First-principles data

Formula; Space group; Case; Method; Remark; Result
SnSe2; -; sheet, +1.5% biaxial strain in its plane; MACE-MPA-0 (machine-learned potential); -; "energy relative to the unstrained cell 4.163 meV/atom; mean in-plane stress, positive in tension 0.989 N/m"
MoSSe; -; freestanding sheet, -1% biaxial strain in its plane; GFN1-xTB (tight binding); -; "energy relative to the unstrained cell 2.008 meV/atom; mean in-plane stress, positive in tension -1.036 N/m"
BiSbSe2Te; R3m, No. 160; +2% uniaxial strain along [1-100], other dimensions held; PET-OMAD-S+D3(BJ) (machine-learned potential); -; "energy relative to the unstrained cell 2.822 meV/atom; uniaxial stress, positive in tension 1.494 GPa"
Co2Mo2NiSi4; P3m1, No. 156; +3% biaxial strain in the (0001) plane, other dimensions held; PBEsol; -; "energy relative to the unstrained cell 30.91 meV/atom; mean in-plane stress, positive in tension 11.42 GPa"
Mn3NRh; Pm-3m, No. 221; +2.4% biaxial strain in the (001) plane; SevenNet-0 (machine-learned potential); -; "energy relative to the unstrained cell 6.549 meV/atom; mean in-plane stress, positive in tension 4.059 GPa"
In3GaO6; R3; -2% biaxial strain in the (0001) plane; PBE; doubtful; energy relative to the unstrained cell 10.64 meV/atom
BGaS2; P-6m2, No. 187; -1.2% biaxial strain in the (0001) plane; rev-vdW-DF2; -; "energy relative to the unstrained cell 3.544 meV/atom; mean in-plane stress, positive in tension -2.694 GPa"
Al2GaIn3Se4Te2; -; freestanding sheet, +3% uniaxial strain along a shortest lattice vector; PET-MAD-S 1.6 (machine-learned potential); -; "energy relative to the unstrained cell 5.145 meV/atom; uniaxial stress, positive in tension 1.517 N/m"
ordered Cd0.75Hg0.25Te; Cm, No. 8; -1.5% biaxial strain in the (010) plane, other dimensions held; Stillinger-Weber (force field); -; "energy relative to the unstrained cell 4.828 meV/atom; mean in-plane stress, positive in tension -1.554 GPa"
BiSb3Se3Te3; R3m, No. 160; -0.8% uniaxial strain along [100]; PBE+D3; -; "energy relative to the unstrained cell 0.340 meV/atom; uniaxial stress, positive in tension -0.440 GPa"
Sr2TiSnO6; I4/m; +1.5% uniaxial strain along [001]; PBEsol; -; "energy relative to the unstrained cell 1.996 meV/atom; uniaxial stress, positive in tension 3.513 GPa"
SiSnTe; P4/nmm, No. 129; +1.6% biaxial strain in the (001) plane; r²SCAN+rVV10; doubtful; energy relative to the unstrained cell 5.529 meV/atom
epsilon-FeSi; P213; -1% biaxial strain in the (111) plane; PBE; -; "energy relative to the unstrained cell 3.489 meV/atom; mean in-plane stress, positive in tension -4.986 GPa"
Se4SnZr; I-4, No. 82; +4.5% biaxial strain in the (110) plane; SevenNet-0 (machine-learned potential); -; "energy relative to the unstrained cell 6.884 meV/atom; mean in-plane stress, positive in tension 0.814 GPa"
24R-SiC; R3m; +0.75% uniaxial strain along [11-20]; Vashishta (force field); -; "energy relative to the unstrained cell 0.597 meV/atom; uniaxial stress, positive in tension 2.459 GPa"
RbGaO2; Fd-3m; -2% biaxial strain in the (001) plane; PET-OMat-S (machine-learned potential); -; "energy relative to the unstrained cell 2.351 meV/atom; mean in-plane stress, positive in tension -1.002 GPa"
LaTe6Y; -; freestanding sheet, +0.75% biaxial strain in its plane; PET-OMat-S (machine-learned potential); -; "energy relative to the unstrained cell 1.442 meV/atom; mean in-plane stress, positive in tension 1.243 N/m"
ZrNbF6; Fm-3m; +1% biaxial strain in the (111) plane, other dimensions held; PBE; doubtful; energy relative to the unstrained cell 1.481 meV/atom
Fe3NiB2; Fmm2; -3% uniaxial strain along [001]; PBEsol; doubtful; energy relative to the unstrained cell 8.510 meV/atom
MgN4Si2Zn; Pc, No. 7; +5.4% shear strain between [010] and [001]; PW91; doubtful: it includes the strain energy of another functional's geometry; energy relative to the unstrained cell 10.82 meV/atom
CSi5; P-6m2, No. 187; +1% biaxial strain in the (0001) plane, other dimensions held; SevenNet-0 (machine-learned potential); -; "energy relative to the unstrained cell 1.891 meV/atom; mean in-plane stress, positive in tension 1.816 GPa"
YVAs2; P4/mmm; -1.5% biaxial strain in the (001) plane; MACE-MPA-0 (machine-learned potential); -; "energy relative to the unstrained cell 6.140 meV/atom; mean in-plane stress, positive in tension -3.256 GPa"
SiO2 (silicon(IV) oxide); P6522, No. 179; +0.75% uniaxial strain along [0001]; BKS (force field); -; "energy relative to the unstrained cell 0.278 meV/atom; uniaxial stress, positive in tension 0.679 GPa"
zinc-blende Si0.5Sn0.5; -; +2% uniaxial strain along [111], other dimensions held; PET-OMat-S (machine-learned potential); -; "energy relative to the unstrained cell 3.652 meV/atom; uniaxial stress, positive in tension 2.076 GPa"
GaIn4P3Sb2; R3m, No. 160; -3% biaxial strain in the (11-20) plane; WC; -; "energy relative to the unstrained cell 16.19 meV/atom; mean in-plane stress, positive in tension -3.122 GPa"
Ba2ZrTiO6; P4/mmm; +3% uniaxial strain along [001]; LDA; -; "energy relative to the unstrained cell 6.875 meV/atom; uniaxial stress, positive in tension 4.476 GPa"
O6Sr2TiZr; P4/mcc, No. 124; +3% biaxial strain in the (001) plane, other dimensions held; optB88-vdW; -; "energy relative to the unstrained cell 24.19 meV/atom; mean in-plane stress, positive in tension 9.233 GPa"
Ca3GeS; Imma, No. 74; -4.5% uniaxial strain along [010]; LDA; -; "energy relative to the unstrained cell 10.10 meV/atom; uniaxial stress, positive in tension -2.785 GPa"
CaF2 (calcium difluoride); Fm-3m, No. 225; -0.5% biaxial strain in the (001) plane; PET-MAD-S 1.6+D3(BJ) (machine-learned potential); -; "energy relative to the unstrained cell 0.364 meV/atom; mean in-plane stress, positive in tension -0.861 GPa"
MgO6Zn5; P3m1, No. 156; +1.6% biaxial strain in the (10-10) plane; MACE-MPA-0+D3(BJ) (machine-learned potential); -; "energy relative to the unstrained cell 3.463 meV/atom; mean in-plane stress, positive in tension 2.861 GPa"
ordered In0.8Al0.2P; R3m, No. 160; +2% uniaxial strain along [0001]; PET-OMat-S+D3(BJ) (machine-learned potential); -; "energy relative to the unstrained cell 3.462 meV/atom; uniaxial stress, positive in tension 2.303 GPa"
ordered MgI1.25Br0.75; -; freestanding sheet, +1.5% biaxial strain in its plane; PBE; -; "energy relative to the unstrained cell 2.288 meV/atom; mean in-plane stress, positive in tension 0.543 N/m"